Calculated properties

At the DFT-r2SCAN level, the inner-shell 1s electrons of F atoms in PNF2 in Cmc21, No. 36 (reference: LiF, in space group 225) shows a binding energy shift of 3.86 eV, an initial state part of the shift of 4.14 eV and a screening part of the shift of -0.28 eV.